First-principles data

Within r²SCAN+U, rhombohedral Mg₂ScUO₆ (R3) is found to have an electric field gradient Vzz at Sc of 1.23 ×10²¹ V/m², a Sc quadrupolar asymmetry parameter ηQ of 0.00, a modulus of the scandium nuclear quadrupole coupling e²Qq/h of 6.56 MHz and a highest-frequency Sc NQR line of 1.40 MHz. Within r²SCAN+rVV10, trigonal NaTlThCl₆ (P3̄1c) is found to have an electric field gradient Vzz at Na of 0.04 ×10²¹ V/m², a Na quadrupolar asymmetry parameter ηQ of 0.00, a modulus of the sodium nuclear quadrupole coupling e²Qq/h of 0.101 MHz, a highest-frequency Na NQR line of 0.051 MHz, an electric field gradient Vzz at Tl of 1.29 ×10²¹ V/m² and a Tl quadrupolar asymmetry parameter ηQ of 0.00. Within r2SCAN, tetragonal Cu₂AgAu (P4/mmm) is found to have an electric field gradient Vzz at Cu of 1.41 ×10²¹ V/m², a Cu quadrupolar asymmetry parameter ηQ of 0.05, a modulus of the copper nuclear quadrupole coupling e²Qq/h of 7.50 MHz, a highest-frequency Cu NQR line of 3.75 MHz, an electric field gradient Vzz at Ag of 3.67 ×10²¹ V/m² and an Ag quadrupolar asymmetry parameter ηQ of 0.00. Within r²SCAN+rVV10, RbTlMgBr6 (P312) is found to have an electric field gradient Vzz at Mg of -0.075 ×10²¹ V/m², a Mg quadrupolar asymmetry parameter ηQ of 0.00, a modulus of the magnesium nuclear quadrupole coupling e²Qq/h of 0.362 MHz, a highest-frequency Mg NQR line of 0.109 MHz, an electric field gradient Vzz at Br of 24.3 ×10²¹ V/m² and a Br quadrupolar asymmetry parameter ηQ of 0.72.